Task: estimate the AM05 result for Ge3Sn5 (Fmm2).
Answer: near-Fermi-level density of states (DOS, window half-width ≈ 0.4 eV) 0.099 states/eV per atom

Task: estimate the DFT-PBEsol result for Ti6C2N (P42/mnm).
Answer: near-Fermi-level density of states (DOS, window half-width ≈ 0.4 eV) 0.619 states/eV per atom, arithmetic mean of the Voigt and Reuss shear moduli 121.6 GPa, Hill Young's modulus EH 304.5 GPa, elastic constant C11 335.5 GPa, elastic constant C12 156.0 GPa and elastic constant C13 111.3 GPa

Q: What does DFT-PBEsol give for nickel replacing cobalt in Mn3Co (P4/mmm) (1 out of 8) (remark: doubtful)?
A: The near-Fermi-level density of states (DOS, window half-width ≈ 0.4 eV) is 1.081 states/eV per atom, the spin polarization near EF is 46.26 %, the total spin moment per cell is 46.29 μ_B and the highest spin moment of any atom is 2.473 μ_B.

Task: estimate the optB88-vdW result for Pd5Se4 (001) (P21/c) (film 10.8 angstroms in thickness).
Answer: near-Fermi-level density of states (DOS, window half-width ≈ 0.2 eV) 0.414 states/eV per atom

Q: What does hybrid DFT (HSE06) give for BaIn3Bi (I4mm)?
A: The computed bandgap is 0.00 eV.

Task: estimate the HISS result for a neutral vacant rhodium site (site 1 of 2) in Rh3Ni (I4/mmm) (cell size N_atoms = 32).
Answer: near-Fermi-level density of states (DOS, window half-width ≈ 0.4 eV) 0.492 states/eV per atom, spin polarization near EF -22.60 % and highest spin moment of any atom 1.383 μ_B

Task: estimate the r2SCAN+D3(BJ)-ATM result for HfTi3Mo4N4 (I4mm).
Answer: ΔEf -1.22 eV atom⁻¹

Q: What does PBEsol+SOC give for a slab model of the (001) surface of ThC (thorium(IV) carbide) (approximately 8 Å thick, with Zr on the outermost Th sites)?
A: The computed bandgap is 0.00 eV.

Task: estimate the hybrid DFT (HSE06) result for the (10-10) surface of Ba3Se2Po (P-3m1) (16.4 Å film).
Answer: computed Eg^dir 2.044 eV

Q: What does hybrid DFT (HSE06) give for a neutral Pd vacancy in Zr4RuPd (P4/mmm) (24-atom cell)?
A: The near-Fermi-level density of states (DOS, window half-width ≈ 0.4 eV) is 0.647 states/eV per atom.

Q: What does DFT (r2SCAN) give for a neutral vacant tin site (5-fold site) in Ba2Ag4InSn3 (P-4m2) (cell size N_atoms = 30)?
A: The average outward breathing displacement of the defect's nearest neighbours is -0.106 Å and the largest displacement of a host atom is 0.247 Å.

Q: What does DFT (r2SCAN) give for lead replacing titanium in L12 TiCo3 (Pm-3m) (1 out of 8) (remark: doubtful)?
A: The near-Fermi-level density of states (DOS, window half-width ≈ 0.4 eV) is 0.829 states/eV per atom, the spin polarization near EF is -75.99 %, the total spin moment per cell is 23.17 μ_B and the highest spin moment of any atom is 1.344 μ_B.